DFT results

At the PBEsol on HSE06 geometries level, an oxygen vacancy next to a lithium atom occupying a zinc lattice site in ZnGaInO4 (No. 10) (Ga and Zn ordered in rows, charge 0, spin 1/2, on the O site with 3 In and 1 Zn at a mean 2.12 Å, about Cs symmetry, nucleus: Ga with 5 O at 1.86 to 2.14 Å, 3.61 Å from the atom with the most spin, mean of 2 alike) (remark: this charge is never the stable one) shows a ⁶⁹Ga quadrupolar coupling constant CQ of 13.0 MHz and a Voronoi spin population of the atom of 0.007 electrons. At the r2SCAN+rVV10 level, the etch step (*O)3SiH + HCl(g) → (*O)2SiHCl + *OH (HCl breaking the Si-O back bond) on α-cristobalite SiO2(101) with 4.9 Si-H per nm² (periodic slab with a lateral area of 1.63 nm²) shows a Si-Cl distance at the transition state (a bond that the reaction forms) of 2.31 Å, a O-H distance at the transition state (a bond that the reaction forms) of 1.00 Å, a chlorine–hydrogen separation in the transition state for the bond that breaks of 1.95 Å and a silicon–oxygen separation in the transition state for the bond that breaks of 1.87 Å.